DFT results

* LaYAgCu (P4mm), cadmium atom occupying a copper lattice site, 1 in 8: vdW-DF2 density of states within about 0.4 eV of the Fermi level 0.968 states/eV per atom
* Zr₆Al₂P (P6̄2m): N12 density of states within about 0.4 eV of the Fermi level 0.991 states/eV per atom